Calculated properties

According to r²SCAN+rVV10, CNSOF5 in P-1 has a depth of the hole polaron level of 1.43 eV and a self-trapping energy for holes of 0.633 eV.
According to G₀W₀@r²SCAN, trigonal Sr₃Ga₃SbSi₂O₁₄ in P321, #150 (start: r²SCAN) has a minimum direct gap from r²SCAN-based G₀W₀ of 6.61 eV and a ΔE_g (direct minus fundamental, G0W0 from r²SCAN) of 0.07 eV.
At the r²SCAN+rVV10 level, triclinic AlSb₂Se₂Cl₄ in P1̄, #2 shows a bulk modulus of 14 GPa.
At the r2SCAN level, the (211) surface of cubic barium indium oxide (Ba₃InO) in Pm3̄m, #221 shows an E_vac − E_F of 2.23 eV.
According to r²SCAN+rVV10, the (100) surface of orthorhombic barium zirconium telluride (BaZrTe₃) in Pnma, #62 (remark: perhaps lowered by a distortion) has a surface energy of 0.55 J/m2.
According to HSE06, rhombohedral calcium silver chloride (Ca₃Ag₂Cl₈) in R3̄m, #166 has a computed VBM–CBM gap of 4.77 eV.
At the r2SCAN level, the (100) surface of tetragonal sodium aluminum selenide (NaAlSe₂) in I4/mcm, #140 shows a surface energy of 0.19 J/m2.
According to r2SCAN, the (-111) surface of La17Sc6MoO36 in P1 (remark: may be polar) has a surface energy of 1.08 J/m2.
According to r2SCAN, orthorhombic gadolinium zirconium oxide (Gd₂ZrO₅) in Pnma, #62 has a computed VBM–CBM gap of 4.31 eV.
At the r2SCAN level, the (100) surface of rock-salt hafnium monocarbide in Fm3̄m, #225 (remark: on (100), C next to Hf, H to C) shows a r2SCAN dissociative adsorption energy of CH₄ (adjacent fragments) of 0.77 eV.
At the r²SCAN+rVV10 level, the (100) surface of orthorhombic mercury indium iodide (Hg₃InI₄) in Cmcm, #63 shows a surface energy of 0.16 J/m2.
According to r2SCAN, the (001) surface of Nb5Se2S2 in C2/m has a non-dissociative H₂ adsorption energy with the r2SCAN functional of -0.32 eV.
According to r²SCANh, trigonal La₁₂Ag₃CuGe₄S₂₈ in P3, #143 has a density ρ of 4.83 g/cm^3 and an energy relative to the most stable decomposition products of 0 meV atom⁻¹.
According to the study of doping limits (r²SCAN+rVV10, against HSE06's band edges), cubic ordered Cd₀.₇₅Zn₀.₂₅Se in P4̄3m, #215 has a depth of the n-type pinning level below the bottom of the conduction band of -0.69 eV, a p-type Fermi level limit above E_v of -0.19 eV and a minimum of the electron and hole doping limits of -0.69 eV.
At the r²SCAN+rVV10 level, AgZnGaS3 in Cm shows a magnetic moment per atom of 0.00 Bohr magnetons per atom.
According to r2SCAN, rhombohedral Ca₂Cu₁₇ intermetallic in R3̄m, #166 has an E_f of -0.06 eV/atom.
Experiment gives Cu2CdGeSe4 (Pmn21) a band gap of 1.2 eV (orthorhombic). At the HSE06 level, orthorhombic copper cadmium germanium selenide in Pmn2₁, #31 shows a computed direct band gap of 0.94 eV.
At the r2SCAN level, hexagonal calcium beryllium silicide (Ca₃Be₂Si₄) in P6̄2m, #189 shows a bulk modulus of 69 GPa.
At the r2SCAN level, Sc3GaO6 in Ia-3 shows a magnetic moment per atom of 0.00 Bohr magnetons per atom.
According to r2SCAN, cubic ordered Hf₀.₉₃₇₅Ti₀.₀₆₂₅O₂ in Im3̄m, #229 has an average volume per atom of 10.6 A^3/atom.
According to r²SCAN+rVV10, orthorhombic calcium zinc oxide (CaZnO₂) in Pnma, #62 has an average volume per atom of 11.7 A^3/atom.
In the lab, GdC2 (I4/mmm) shows a density of 6.9 g/cm³. According to r2SCAN, GdC2 in I4/mmm has a density ρ of 6.93 g/cm^3, an energy relative to the most stable decomposition products of 31 meV atom⁻¹, a cohesive energy of the solid of 6.73 eV/atom and a DOS(E_F) of 0.26 per eV per atom.
At the r2SCAN level, the (110) surface of monoclinic zinc nickel tin oxide (Zn₂Ni₃SnO₈) in C2/m, #12 shows a surface energy of 1.35 J/m2.
According to PBEsol, tetragonal Pr₂₄Mg₇Mo intermetallic in P4/mmm, #123 has a bulk modulus of 38 GPa.
At the PBEsol level, tetragonal tantalum zinc boride (Ta₄ZnB) in P4/mcc, #124 shows a bulk modulus of 219 GPa.
Experiment gives LiFeSnO4 (ramsdellite, Pnma) a density of 5.32 g/cm³ (powder, high-temperature form). According to HSE06, LiFeSnO4 in Imma has a computed direct band gap of 3.03 eV, a density ρ of 5.09 g/cm^3 and an energy relative to the most stable decomposition products of 39 meV atom⁻¹.
According to r2SCAN, post-spinel CdRh₂O₄ has an E_f of -1.01 eV/atom.
Measurements on Ga2.5As1.5Se1.5 (alloy, sphalerite, F-43m) find a band gap of 1.6 eV (conductivity and Hall vs temperature). According to HSE06, Ga5As3Se3 in Pmm2 has a computed VBM–CBM gap of 1.41 eV.
According to r2SCAN, Fe3Ir2 in I4/mmm has a density ρ of 13.96 g/cm^3, an energy relative to the most stable decomposition products of 30 meV atom⁻¹, a cohesive energy of the solid of 5.80 eV/atom and a DOS(E_F) of 0.35 per eV per atom.
At the r²SCAN+rVV10 level, the (0001) surface of hexagonal WOs₃ intermetallic in P6₃/mmc, #194 shows a surface energy of 3.34 J/m2.
At the r2SCAN level, the (012) surface of orthorhombic Pd₄GeSb in Pnma, #62 shows an E_vac − E_F of 4.56 eV.
According to r²SCAN+rVV10, tetragonal barium hafnium sulfide (Ba₄Hf₃S₁₀) in I4/mmm, #139 has a hydrogenic donor binding energy of 5.9 meV, an a_B* of a hydrogen-like donor of 27.4 Å and a static dielectric constant for point-charge screening of 41.4.